DFT results

According to DFT (PBEsol), N3 O1 Zr4(110) surface (space group Pm-3m) has a work function φ of 2.7 eV. According to DFT (r2SCAN), Al2 Cu3 Ga2(103) surface (space group P4/mmm) has a work function φ of 4.4 eV. According to DFT (r2SCAN), N3 Nb2(001) surface (space group Immm) has a work function φ of 4.1 eV. At the DFT (r2SCAN) level, Bi2 Fe1(110) surface (space group I4/mcm) shows a work function φ of 4.2 eV. At the DFT (r2SCAN) level, B1 Ni1 Rh2 Sc1(111) surface (space group P4/mmm) (NSP calculation) shows a work function φ of 4.8 eV. At the DFT (r2SCAN) level, N1 Zr2(301) surface (space group P4_2/mnm) shows a work function φ of 3.1 eV. At the DFT (r2SCAN) level, the (111) surface of Hf3Ge (space group P42/n) shows a work function φ of 4.0 eV. At the DFT (r2SCAN) level, Al4 Ra1 Rh1(001) surface (space group Pmma) shows a work function φ of 1.8 eV. At the DFT (r2SCAN) level, Al4 Cu3 Pd3 Zn2(01-14) surface (space group P-3m1) shows a work function φ of 4.8 eV. At the DFT (r2SCAN) level, Pd4 Sn1(20-25) surface (space group R-3m) shows a work function φ of 4.8 eV. According to DFT (r2SCAN), the (0001) surface of AlB2 (space group P6/mmm) has a work function φ of 4.8 eV. At the DFT (r2SCAN) level, the (331) surface of LiMnPd2 (space group Fm-3m) shows a work function φ of 3.8 eV. According to DFT (r2SCAN), a (110)-oriented surface of β-brass (CuZn) (space group Pm-3m) has a work function φ of 4.8 eV. At the r²SCAN+rVV10 level, Bi1 In3 Te2(001) surface (space group I4/mmm) shows a work function φ of 4.3 eV. According to DFT (r2SCAN), CaCu5-type ThNi5(11-20) surface has a work function φ of 4.0 eV. At the DFT (r2SCAN) level, Al2 Fe1 Os1 Ta2(22-1) surface (space group C2/m) shows a work function φ of 4.4 eV.